compound  space group  system  functional  ¹⁴N nuclear quadrupole coupling constant [MHz]  atomic spin population (Voronoi partitioning) [electrons]
wurtzite gallium mononitride  No. 186  pair made of an iron substitutional on gallium and a germanium substitutional on gallium (Fe(Ga)–Ge(Ga)), charge +1, spin 5/2, about Cs symmetry, nucleus: N with 3 Ga at 1.94 to 1.95 Å and 1 Fe at 1.95 Å, 1.95 Å from the atom with the most spin, mean of 2 alike  r2SCAN on HSE06 geometries  -0.74  0.195